Calculations on H loss from cyclo[CH2CH2CH2CH2CH2CH2]* to the surface, giving cyclo[CH2CH2CH2CH2CH2CH]* + H*, on Ir(100) with rev-vdW-DF2 (remark: not checked against measurements) yield a ΔE of reaction with adsorbates at infinite separation of -0.34 eV.
Calculations on the reaction H2* + F* → HF* + H* on Rh(111) precovered with 11.9 F per nm² (surface cell area 1.01 nm²) with r2SCAN+rVV10//rev-vdW-DF2 (remark: not checked against measurements; an adsorbed state may be short-lived; the slab's lower magnetic state isn't used) yield a ΔE of reaction with adsorbates at infinite separation of -1.63 eV.